First-principles data

r²SCAN gives a Ga atom (bonded to 5 O; 3.09 Å from the defect) at interstitial H (charge -1; as H on metal; nearest metals Ga at 1.6 Å, In at 2.0 Å, Ga at 2.9 Å, Ga at 3.1 Å and Ga at 3.1 Å) in low-density amorphous structure of InGaZnO4 at 5.24 grams per cubic centimetre (remark: not checked against measurements; a learned potential made the glass; usually not the lowest form at this charge; without the cell's charged background, about 0.2 eV higher per unit of positive charge; with the core hole its sign may differ) an initial-state Ga 1s binding energy relative to the average for gallium in the defect-free film of 0.28 eV and an initial-state Ga 1s core-level binding energy shift relative to the same atom in the defect-free structure of -0.18 eV.